First-principles data

compound & space group & case & method & remark & DOS near E$_{F}$ (about ±0.2 eV) [states/eV per atom] \\
\hline
TiMoMn$_{4}$ & #216 & +1.6% biaxial strain in the (001) plane, other dimensions held & v2-sregTM & doubtful: the average over energy may be far from the value at the Fermi level itself, and can even change the other way & 1.576 \\